Simulation summary

monoclinic hafnium dioxide (No. 14), Lu–Ta complex (Lu(Hf)–Ta(Hf)), charge -1, spin 1/2, about C1 symmetry, nucleus: O with 1 Hf at 2.00 Å, 1 Ta at 2.02 Å and 1 Lu at 2.25 Å, 2.02 Å from the atom with the most spin by r2SCAN on HSE06 geometries -> quadrupole coupling eQVzz/h of ¹⁷O -1.67 MHz, net spin on the atom (in its Voronoi cell) 0.038 electrons
alpha-Al2O3 (R-3c), Zn on Al's site next to a vacancy of Al, charge -1, spin 3/2, about C1 symmetry, nucleus: O with 3 Al at 1.82 to 2.01 Å and 1 Zn at 2.13 Å, 5.6 Å from the atom with the most spin by r2SCAN on HSE06 geometries (remark: the ground state is unsure) -> quadrupole coupling eQVzz/h of ¹⁷O 2.25 MHz, net spin on the atom (in its Voronoi cell) 0.107 electrons
monoclinic zirconium oxide (No. 14), Al–N complex (Al(Zr)–N(O)), charge +3, spin 1/2, on the O site with 3 Zr at a mean 2.09 Å, about C1 symmetry, nucleus: O with 1 Al at 1.84 Å and 3 Zr at 2.21 to 2.28 Å, 2.63 Å from the atom with the most spin by HSE06 hybrid DFT (remark: the sign means little, as η is near 1) -> quadrupole coupling eQVzz/h of ¹⁷O 1.07 MHz, field-gradient asymmetry η 0.91
beta-gallia, Cl–Li complex (Cl(O)–Li(Ga)), charge 0, spin 1/2, on the Ga site with 4 O at a mean 1.84 Å and the O site with 3 Ga at a mean 1.91 Å, about C1 symmetry, nucleus: O with 3 Ga at 1.86 to 2.02 Å, 2.45 Å from the atom with the most spin by r2SCAN on HSE06 geometries -> quadrupole coupling eQVzz/h of ¹⁷O 2.10 MHz, net spin on the atom (in its Voronoi cell) 0.192 electrons
HfZrO4 (Pc), N on O's site next to Sr on Hf's site, polar orthorhombic phase, Hf and Zr in alternate (001) planes, charge +2, spin 1/2, on the O site with 2 Hf and 1 Zr at a mean 2.11 Å, about C1 symmetry, nucleus: O with 1 N at 1.32 Å, 1 Hf at 2.17 Å, 1 Zr at 2.44 Å and 1 Sr at 2.49 Å, 1.32 Å from the atom with the most spin by r2SCAN on HSE06 geometries -> quadrupole coupling eQVzz/h of ¹⁷O -11.9 MHz, net spin on the atom (in its Voronoi cell) 0.176 electrons